Computed values

crystal; case; method; remark; result
reaction Al(CH3)(Cp)* → Al(Cp)* + CH3* on Al-terminated D023-ZrAl3(110); -; RPBE//rev-vdW-DF2; -; activation barrier from the adsorbed reactant 0.06 eV
CH3CH(CH3)NCHCH* → CH3CH(CH3)N* + C2H2* on Al-terminated Ni2Al3(10-11); -; RPBE//rev-vdW-DF2; -; activation barrier from the adsorbed reactant 1.57 eV
dissociation of adsorbed (CH3)2NNH2 into adsorbed CH3N(CH2)NH2 and H on PF3-precovered Ru(0001) (2.9 PF3 per nm²); surface cell area 1.02 nm²; RPBE//rev-vdW-DF2; -; "activation barrier from the adsorbed reactant 0.85 eV; energy of the transition state less that on the clean surface, both relative to the gas 0.05 eV"
the reaction Rh(acac)(CO)2* → Rh(CO)2* + acac* on Rh(211) precovered with 1.7 acac per nm²; 1.78 nm² cell, acac: acetylacetonate; optB88-vdW//rev-vdW-DF2; the same calculation in rev-vdW-DF2 missed its lab check on clean surfaces' barriers; activation barrier from the adsorbed reactant 0.67 eV
the reaction Ni(EtCp)* → Ni* + (EtCp)* on Al-terminated NiAl(100); -; r²SCAN+rVV10//rev-vdW-DF2; the same calculation in rev-vdW-DF2 missed its lab check; activation barrier from the adsorbed reactant 1.74 eV
reaction Ir(acac)(CO)2* → Ir(CH3C(O)CHC(CH2)O)(CO)2* + H* on Ir(100); acac: acetylacetonate; r²SCAN+rVV10//rev-vdW-DF2; "the same calculation in rev-vdW-DF2 missed its lab check; it probably has a faster way to split"; "activation barrier from the adsorbed reactant 0.52 eV; energy of the transition state relative to the gas-phase reactant -3.58 eV"
Mo(NH3)(PF3)4* decomposition to Mo(NH2)(PF3)4* + H* over Mo/N-terminated β-Mo2N(001); -; r²SCAN+rVV10//rev-vdW-DF2; the same calculation in rev-vdW-DF2 missed its lab check; activation barrier from the adsorbed reactant 0.64 eV
surface decomposition of CH3NCH2* to CH3NCH* + H* on the Si termination of Mo5Si3(110); -; optB88-vdW//rev-vdW-DF2; "the same calculation in rev-vdW-DF2 missed its lab check; the barrier may be too low, as DFT didn't follow the whole path"; "activation barrier from the adsorbed reactant 1.18 eV; energy of the transition state relative to the gas-phase reactant -1.11 eV"
elementary step SiCl4* → SiCl3* + Cl* on the Si termination of TaSi2(10-12) at 17.7 nm⁻² Ta precoverage; surface cell area 1.53 nm²; RPBE//rev-vdW-DF2; "the surface itself rearranges; an adsorbed state may be short-lived; it may split as it lands; the layer has a lower arrangement that the search missed; the path may rise further; only an estimate, as no saddle converged; further bonds break past the saddle; the reactant is unbound in this method, so this means little"; activation barrier from the adsorbed reactant 0.09 eV
elementary step Si2H6* → SiH3SiH2* + H* on the Si termination of Mo3Si(110) at 5.9 nm⁻² I precoverage; surface cell area 1.35 nm²; optB88-vdW//rev-vdW-DF2; "the same calculation in rev-vdW-DF2 missed its lab check on clean surfaces' barriers; it may split as it lands; getting through the layer probably has a higher barrier"; activation barrier from the adsorbed reactant 0.68 eV
reaction MoF5* → MoF4* + F* on Si-terminated tetragonal MoSi2(112) precovered with 6.5 CH3 per nm²; surface cell area 1.24 nm²; rev-vdW-DF2; "this method missed its lab check on clean surfaces' barriers; the surface itself rearranges; the layer rearranges into a higher form than its reference, and a lower one may exist; the layer has a lower arrangement that the search missed; the saddle has no imaginary mode on a rigid slab; may include a further rebuilding of the surface"; activation barrier from the adsorbed reactant 0.30 eV
SiH2Cl2* → SiHCl2* + H* on CsCl-type RuSi(110), Ru/Si termination, 2.1 C(CH2)3 per nm² precoverage; 0.97 nm² cell, tmm: trimethylenemethane; rev-vdW-DF2; "this method missed its lab check on clean surfaces' barriers; the surface itself rearranges; the layer rearranges into a higher form than its reference, and a lower one may exist; an adsorbed state may be short-lived; it may split as it lands"; activation barrier from the adsorbed reactant 0.23 eV